DFT results

GGA-PBEsol predicts that tetragonal MoTa₂W₂ (#107) (+2% uniaxial strain along [100]) (remark: without LO-TO splitting) has a highest phonon wavenumber at q = 0 (without LO–TO splitting) of 245 cm-1.
r2SCAN meta-GGA predicts that Mn2Sn (P4/nmm) (remark: doubtful; without LO-TO splitting) has a highest phonon wavenumber at q = 0 (without LO–TO splitting) of 219 cm-1.